Simulation summary

Hg7ZnSe3Te5 (space group R3m), +1.5% biaxial strain in the (0001) plane
functional: PET-OMAD-S (machine-learned potential)
volume: 32.1 Å³ per atom